Compound & Symmetry & System & Theory & Remark & Result \\
\hline
isolated system of one neutral krypton atom and one neutral ruthenium atom & - & lowest electronic state found, relative to the separated-atom limit & scalar-relativistic r2SCAN & not checked against measurements; the basis may hold a barely bound electron too tightly & interatomic potential energy U(r) at r = 0.35 Å 6523.1 eV \\
alpha-stannous oxide & P4/nmm & Y-on-Sn substitution next to H in an interstitial position, charge 0, C4v symmetry, local vibrational mode: the highest of 2, mainly a stretch of Y-H & HSE06 at r2SCAN's lattice & - & ν_harm 1359 cm^-1 \\
an isolated pair of neutral Ca and Sr atoms & - & lowest electronic state found, relative to the separate atoms & scalar-relativistic LDA & not checked against measurements & interatomic potential energy U(r) at r = 2 Å 4.788 eV; interatomic potential energy U(r) at r = 2.2 Å 2.914 eV; interatomic potential energy U(r) at r = 2.4 Å 1.967 eV; interatomic potential energy U(r) at r = 2.6 Å 1.446 eV; interatomic potential energy U(r) at r = 2.8 Å 1.084 eV; interatomic potential energy U(r) at r = 3 Å 0.701 eV \\
antipolar orthorhombic (Pbca) HfO2 doped with 6.25 cat.% Al, charge-compensated by oxygen vacancies on 1.56% of the O sites & - & epitaxially strained to the (111) plane of the polar phase at -3% biaxial strain, in its own lowest-energy orientation, single Hf30Al2O63 SQS & r2SCAN & not checked against measurements & minimum pseudocubic lattice parameter 4.938 angstrom; intermediate axis length of the pseudocubic unit cell 4.992 angstrom; longest pseudocubic lattice constant 5.153 angstrom \\
a-InGaZnO4 at a low density of 5.53 g/cm³ & - & O atom (bonded to 2 In and 1 Ga at 1.85 to 2.13 Å), quenched sample no. 2, free of defects & r2SCAN & such values missed their lab check; a learned potential made the glass & C_Q(¹⁷O) 5.02 MHz; electric field gradient asymmetry parameter 0.78 \\
anatase-phase TiO2 with 1 Ti replaced by V and 1 O replaced by N in a cell of 8 formula units & - & lowest-energy configuration found, zero stress & LDA & the same calculation in r2SCAN+rVV10 missed its lab check; these methods wrongly put other TiO2 phases below rutile & E_rel (rutile reference) -25.7 meV per formula unit \\
MoOCl4 adsorbate on a fluorinated α-Al2O3(0001) slab, 15.3 bridging F atoms/nm² & - & adsorbed as the whole molecule, 0.73 per square nanometre & RPBE-D3//r2SCAN+rVV10 & not checked against measurements & adsorption energy E_ads (negative = exothermic) -0.49 eV \\
rutile osmium(IV) oxide & - & r²SCAN geometry & HSE06 + Boltzmann transport with a constant mean free path & not checked against measurements & transverse ordinary magnetoresistance Δρ/ρ0 (three-axis mean, B × mean free path = 100 T·nm) 1.0 %; transverse ordinary magnetoresistance Δρ/ρ0 (three-axis mean, B × mean free path = 1000 T·nm) 26 %; three-axis-averaged longitudinal orbital magnetoresistance at Bλ = 100 T·nm 0.93 %; three-axis-averaged longitudinal orbital magnetoresistance at Bλ = 1000 T·nm 15 % \\
gadolinium-doped wurtzite GaN (50% of cation sites) & - & fully relaxed, single Ga24Gd24N48 SQS & r2SCAN+rVV10 & - & average Born effective charge of Ga perpendicular to the c axis 2.74 e; mean Z*∥(Ga), parallel to c 2.81 e; average Born effective charge of Gd perpendicular to the c axis 3.20 e; mean Z*∥(Gd), parallel to c 3.53 e; average Born effective charge of N perpendicular to the c axis -2.97 e; mean Z*∥(N), parallel to c -3.17 e \\
copper dialuminide (CuAl2) & I4/mcm & vacancy-mediated migration of Zr, replacing aluminum, with an aluminum-site vacancy as its partner & optB86b-vdW on r2SCAN geometries & not checked against measurements & solute–vacancy binding energy (positive = attractive) 1.18 eV \\
interstitial C at the coincidence interface of B20 CoSi(001) with bcc Ta(110) & - & areal solute density 1/1.15 nm⁻², commensurate 6:15 surface cells, θ = 1°, ε(Ta) = 2.7%, -3.2% & RPBE & not checked against measurements; an idealized interface, with no sites tried inside the Ta; the interface was relaxed in a higher electronic state & segregation energy of the most favorable segregation site, with respect to an interstitial site in bulk CoSi (negative for binding) -4.80 eV \\
AlMe2Cl adsorbed on a free monolayer of WS2 & - & adsorbed as the whole molecule, 0.72 per square nanometre & r2SCAN+rVV10 & - & shortest adsorbate–surface Al–S distance 2.80 angstrom; largest Al-Cl bond length change, adsorbed minus free molecule 0.023 angstrom \\
gas-phase dissociation SnCl2(OMe2) → SnCl2 + Me2O & - & - & PBE0-D3(BJ)//ωB97X-D3(BJ) & not checked against measurements & energy required to break the bond at T = 0 K 0.70 eV \\
product-side complex on the gas-phase ligand-exchange pathway from SiH2I2 + Al(CH3)3 to SiHI2CH3 + AlH(CH3)2 & - & calculated as a singlet & PBE0-D3(BJ)//ωB97X-D3(BJ) & not checked against measurements & enthalpy change from the free reactants at 298 K -50.8 kJ/mol \\
electron-impact cracking of SnHBr3 gas to SnBr3⁺ + H + 2e⁻ & - & - & PBE0-D3(BJ)//ωB97X-D3(BJ) & not checked against measurements & thermochemical reaction threshold ΔE(0 K) 10.93 eV \\
gas-phase dissociative ionization e⁻ + Ta(NtBu)Br2 → Ta(NtBu)Br + Br⁺ + 2 e⁻ & - & - & ωB97M-V//ωB97X-D3(BJ) & not checked against measurements; a ground state's spin is unsure; spin-contaminated & thermochemical reaction threshold ΔE(0 K) 16.26 eV \\
hydrogen-passivated Si0.5Ge0.5(100)-2×1 surface (one H on each dimer atom) & - & In atom (in CH3In; bonded to C, and to 2 Ge of the surface) of reacted InMe3 (split into CH3In (on Ge) and 2 × CH3 (on Si)), surface coverage 0.82 nm⁻² & r2SCAN ΔSCF on r2SCAN+rVV10 geometries & not checked against measurements; one random arrangement of the alloy; other products may be lower & BE(In 3d5/2) − BE(In 3d5/2, In bonded to 3 C in gaseous InMe3) -1.15 eV; initial-state part of the In 3d5/2 shift (relative to In bonded to 3 C in gaseous InMe3) 1.34 eV; final-state (screening) part of the In 3d5/2 shift (relative to In bonded to 3 C in gaseous InMe3) -2.49 eV \\
a-InGaO (In:Ga = 1:1) & - & O atom (neighbours Ga at 1.80 Å (which has 5 O), Ga at 1.86 Å (4 O), In at 2.07 Å (4 O); 3.74 Å from the defect) at an O vacancy holding one H (charge 0; as H on metal; the missing O was bonded to 3 In; nearest metals In at 1.9 Å, In at 2.1 Å, Ga at 3.2 Å, In at 3.3 Å and In at 3.5 Å) & LAK on r2SCAN geometries & a learned potential made the glass; it may ionize in a larger cell; this form is never the stable one in HSE06 & s contribution to the local spin moment in the PAW sphere 0.006 electrons; p-projected spin density integrated over the atomic PAW sphere 0.055 electrons \\
stepped H-covered Si(001)-(2×1) with SB steps of the nonrebonded type & - & reaction SnCl4(g) + H* → SnCl3* + HCl(g) (exchange with a surface group; the two bonds swap partners) at a surface Si atom at a step's edge, cell cross-section 4.73 nm² parallel to the surface & r2SCAN+rVV10 & - & change in activation energy on including ZPE, with the adsorbed state as the initial state -0.12 eV; ZPE contribution to the saddle-point energy relative to the separated reactants -0.11 eV; zero-point vibrational energy (ZPVE) correction to the adsorption energy of the reactant before it reacts 0.01 eV; zero-point vibrational contribution to the energy of reaction, from isolated reactants to isolated products -0.04 eV \\
Hf in place of one Sc atom 2.6 Å below the Al/Sc-terminated Al3Sc(111) surface & - & - & RPBE on rescaled rev-vdW-DF2 geometries & the same calculation in rev-vdW-DF2 missed its lab check on pure metals & Hf-for-Sc substitution energy vs. solid hafnium and scandium 0.10 eV; solute segregation energy (zero at the corresponding site 4.9 Å deep, negative where this site is more stable) -0.01 eV \\
HfCoAs & Pnma & r2SCAN-relaxed structure, b < a < c & r2SCAN+SOC + Boltzmann transport with a constant mean free path & not checked against measurements; its Fermi surface is small, so slight doping could change this greatly & transverse ordinary magnetoresistance Δρ/ρ0 (three-axis mean, B × mean free path = 100 T·nm) 5.1 %; transverse ordinary magnetoresistance Δρ/ρ0 (three-axis mean, B × mean free path = 1000 T·nm) 190 %; three-axis-averaged longitudinal orbital magnetoresistance at Bλ = 100 T·nm 0.64 %; three-axis-averaged longitudinal orbital magnetoresistance at Bλ = 1000 T·nm 8.4 % \\
tungsten mononitride (WN) & Pm-3m & one H atom captured by the W monovacancy, 3-fold W-coordinated H, matrix N moved away from the lattice positions, vacancy E_f included, relative to H in H2(g) and removed W in its elemental phase & RPBE on rescaled r2SCAN geometries & not checked against measurements & dissolution energy neglecting zero-point vibrations 3.33 eV; E_sol incl. r2SCAN ZPE 3.38 eV \\
α-quartz silicon dioxide & P3_221 & Ge-on-Si substitution next to a N-on-O substitution, charge state +1, C1 symmetry & PBEsol at r2SCAN's lattice & - & N–Si bond length at the defect 1.766 angstrom \\
the gas-phase dissociative ionization e⁻ + CF3CH2OCF2CHF2 → CHF2CF2O + CF3CH2⁺ (rearranged) + 2 e⁻ & - & parent molecule: 1,1,2,2-tetrafluoroethyl 2,2,2-trifluoroethyl ether & r2SCAN-D4//ωB97X-D3(BJ) & - & thermochemical reaction threshold ΔE(0 K) 12.54 eV \\
a free-standing (010) film of 8 cation layers cut from polar orthorhombic (Pca21) Hf0.5Zr0.5O2 & - & polar axis c, Hf and Zr in alternate planes, with 2 × (O replaced by 2 F) on each face per 27 Å² cell & r2SCAN+rVV10 & not checked against measurements & avg. cation Bader charge, cation layer no. 1 from surface, avg. of both faces 2.76 e; avg. cation Bader charge, cation layer no. 2 from surface, avg. of both faces 2.68 e; avg. cation Bader charge, cation layer no. 3 from surface, avg. of both faces 2.67 e; avg. cation Bader charge, cation layer no. 4 from surface, avg. of both faces 2.67 e \\
H-passivated Si(001)-(2×1) with one P atom immediately below the reaction site & - & reaction SiCl2(g) + H* → SiHCl2* (insertion in a surface bond) at a surface Si atom, cell cross-section 2.36 nm² parallel to the surface & r2SCAN+rVV10 & other bonds change too & ZPE correction to the reaction energy, separated reactants → product 0.07 eV \\
monoclinic hafnium dioxide & P2_1/c & N-on-O substitution next to H in an interstitial position, charge +1, spin 1/2, on the O site with 3 Hf at a mean 2.08 Å, about C1 symmetry, nucleus: O with 3 Hf at 2.05 to 2.14 Å, 2.7 Å from the atom with the most spin & r2SCAN on HSE06 geometries & this charge is never the stable one & ¹⁷O NQCC 1.39 MHz; N↑ − N↓ in the atom's Voronoi cell 0.036 electrons \\
monoclinic (P21/c) ZrO2 with Ca on 3.12% of the cation sites and compensating vacancies on 1.56% of the O sites & - & clamped to the polar phase's (111) plane at +2% biaxial strain, in its own lowest orientation, one quasi-random Zr31CaO63 cell & r2SCAN+rVV10 & - & cell volume divided by the number of cation sites 34.12 Å³; average in-plane normal stress, (σ1 + σ2)/2, tension positive -1.7 GPa \\
polar orthorhombic (Pca21) ZrO2 with Mg on 3.12% of the cation sites and Ta on 6.25% of the cation sites & - & fully relaxed, single Zr29Ta2MgO64 SQS & LDA & - & orientationally averaged static dielectric constant, clamped cell 24.8; κ along the long axis a (static, fixed strain) 21.5; static dielectric tensor component ε22 at constant strain 27.1; static dielectric tensor component ε33 at fixed strain, with 3 along the polar axis c 25.7 \\
WF2 + H⁻ channel of DEA to gaseous WHF2 & - & - & B2GP-PLYP-D3(BJ)//ωB97X-D3(BJ) & not checked against measurements; a ground state's spin is unsure & thermochemical reaction threshold ΔE(0 K) 1.93 eV \\
substitutional Y on the Ta site in amorphous Ta4N5 & - & mean value over the sites sampled & RPBE on r2SCAN geometries & not checked against measurements; a learned potential made the glass; only 2 sites gave a value; sites were chosen for an easy hop of the host's atom & dopant–vacancy pair binding energy, adjacent Ta vacancy, positive if attractive 0.22 eV; migration barrier into a neighboring Ta vacancy 1.06 eV; activation energy of the vacancy hop relative to that of Ta itself (difference in barriers minus vacancy binding) -0.47 eV \\
the gas-phase dissociative electron attachment e⁻ + ZnEt(NEtMe) → Zn(NEtMe)⁻ + C2H5 & - & - & B2GP-PLYP-D3(BJ)//ωB97X-D3(BJ) & not checked against measurements & thermochemical reaction threshold ΔE(0 K) 1.63 eV \\